PBEsol run on CdHgZn6Te8 (P3m1) finished: calculated E_gap = 0.4 eV
HSE12s run on ordered Hf0.5Zr0.5S2 (C2/m), under uniaxial strain of -1.5% in the [010] direction finished: calculated minimum direct energy gap = 1.705 eV
HSE06 run on AgZnAlTe3 (P1) finished: a = 4.357 angstrom, lattice parameter b = 6.331 angstrom, c-axis length = 7.624 angstrom, mass per unit volume = 5.331 g cm⁻³, mean nearest-neighbour distance = 2.644 angstrom, average distance between Al and its 4 nearest neighbours = 2.643 angstrom
LDA run on TiMo5Ge2 (P-4m2) finished: calculated E_gap = 0.0 eV
HSE06 run on Be3ZnS2Se2 (R3m), -4.5% isotropic strain within the (0001) plane finished: calculated minimum direct energy gap = 3.012 eV
r2SCAN+SOC run on Zr3VC4 (Cmmm) finished: formation energy from the elements = -0.8 eV/atom
MACE-MPA-0+D3(BJ) (machine-learned potential) run on Na3TeO3F3 (R3) finished: lowest optical-branch frequency at the BZ center (negative for an imaginary mode) = 125.3 cm⁻¹
r2SCAN+SOC run on LaCuSi3 (Fmm2) finished: atomic volume = 18 Å³ per atom